First-principles data

PBEsol + Boltzmann transport with a constant relaxation time run on Cu2As in P4/nmm, at the r2SCAN equilibrium geometry (remark: the same calculation in r2SCAN missed its lab check on Hall coefficients for a constant mean free path) finished: ordinary Hall coefficient for B ∥ a and ω_cτ ≪ 1 at 295 K (R_H < 0 for electrons) = 0.688 ×10⁻¹⁰ m³/C, low-field ordinary Hall coeff. (295 K, B ∥ c, n-type negative) = 1.45 ×10⁻¹⁰ m³/C, low-field ordinary Hall constant at 295 K, averaged over field directions (positive if hole-like) = 0.941 ×10⁻¹⁰ m³/C
r2SCAN + SOC + Boltzmann transport with a constant mean free path run on TaOsTe4 in Pmn21, r2SCAN-optimized geometry with lattice parameters a < b < c (remark: the same calculation in r2SCAN missed its lab check; without dispersion, so weakly bound layers or chains may lie too far apart; so anisotropic that a polycrystal's value can lie far from the mean) finished: ordinary Hall coefficient for B ∥ a and ω_cτ ≪ 1 at 295 K (R_H < 0 for electrons) = -7.89 ×10⁻¹⁰ m³/C, ordinary R_H at 295 K (H ∥ b, low-field limit, negative if electron-like) = 25.0 ×10⁻¹⁰ m³/C, low-field ordinary Hall coeff. (295 K, B ∥ c, n-type negative) = 4.64 ×10⁻¹⁰ m³/C, low-field ordinary Hall constant at 295 K, averaged over field directions (positive if hole-like) = 7.24 ×10⁻¹⁰ m³/C
HSE06 + Boltzmann transport with a constant relaxation time run on TiNiGe in Pnma, DFT-r2SCAN optimised structure, b_0 < a_0 < c_0 (remark: the same calculation in r2SCAN missed its lab check on Hall coefficients for a constant mean free path; its Fermi surface is small, so slight doping could change this greatly; so anisotropic that a polycrystal's value can lie far from the mean) finished: ordinary Hall coefficient for B ∥ a and ω_cτ ≪ 1 at 295 K (R_H < 0 for electrons) = -274 ×10⁻¹⁰ m³/C, ordinary R_H at 295 K (H ∥ b, low-field limit, negative if electron-like) = 72.4 ×10⁻¹⁰ m³/C, low-field ordinary Hall coeff. (295 K, B ∥ c, n-type negative) = 83.4 ×10⁻¹⁰ m³/C, low-field ordinary Hall constant at 295 K, averaged over field directions (positive if hole-like) = -39.5 ×10⁻¹⁰ m³/C
HSE06 + Boltzmann transport with a constant mean free path run on epsilon-Ti2N in P42/mnm, at the r2SCAN equilibrium geometry (remark: the same calculation in r2SCAN missed its lab check; so anisotropic that a polycrystal's value can lie far from the mean) finished: ordinary Hall coefficient for B ∥ a and ω_cτ ≪ 1 at 295 K (R_H < 0 for electrons) = -2.53 ×10⁻¹⁰ m³/C, low-field ordinary Hall coeff. (295 K, B ∥ c, n-type negative) = 13.0 ×10⁻¹⁰ m³/C, low-field ordinary Hall constant at 295 K, averaged over field directions (positive if hole-like) = 2.65 ×10⁻¹⁰ m³/C